Computed values

| formula | space group | case | theory | remark | result |
|---|---|---|---|---|---|
| hcp Ru | P63/mmc | Mo migration by the vacancy mechanism, path: the lowest for long-range travel, on Ru's site, paired with a vacancy of Ru | DFT-PBEsol | - | activation barrier for hopping 2.45 eV |
| TaB2 | P6/mmm | Al_i migration | HSE06 on r2SCAN geometries | not checked against measurements; a hybrid on so coarse a k-mesh is unreliable in a metal | migration barrier within the (001) plane 3.28 eV |
| HfN | Fm-3m | Mn_i migration | PBEsol on r2SCAN geometries | not checked against measurements | barrier to long-range 3D migration 0.69 eV; solution energy at the highest saddle point, relative to bulk Mn 8.05 eV |
| 3C-SiC | - | N_i migration, path: the lowest for long-range travel, charge 0 | DFT (r2SCAN) | not checked against measurements | activation barrier for hopping 2.25 eV |
| the Ir vacancy on fcc Ir(311) | - | ideal cut | RPBE | the same calculation in r2SCAN missed its lab check on pure metals' adatoms | E_m (∥ [0-11]) 1.77 eV; activation energy Q for diffusion in the [0-11] direction, including formation and migration 2.30 eV; migration energy perpendicular to [0-11] 1.86 eV; sum of the formation and migration energies for diffusion across [0-11] 2.39 eV |
| RuAl | Pm-3m | vacancy-assisted Zn migration, on Al's site, paired with a vacancy of Al | optB86b-vdW on r2SCAN geometries | not checked against measurements; a structure wasn't relaxed in its final electronic state; an upper bound; activation energies built on it missed their lab check | barrier to long-range 3D migration 3.11 eV; E_saddle,max (solute hops) − E_min (solute–vacancy pair) 3.08 eV |
| Ru2Al3 | I4/mmm | missing Ru atom | RPBE | the same calculation in r2SCAN missed its lab check on diffusion in compounds; a lower path may exist; uses lower magnetic states in which it wasn't relaxed | E_m along c 6.02 eV; c-axis diffusion activation energy Q, E_f + E_m, stoichiometric composition at 300 °C 7.89 eV |
| TiC | Fm-3m | vacancy-assisted Co migration, on C's site, paired with a vacancy of C | optB86b-vdW on r2SCAN geometries | not checked against measurements; a lower path may be missing; activation energies built on it missed their lab check | barrier to long-range 3D migration 2.37 eV; E_saddle,max (solute hops) − E_min (solute–vacancy pair) 0.55 eV |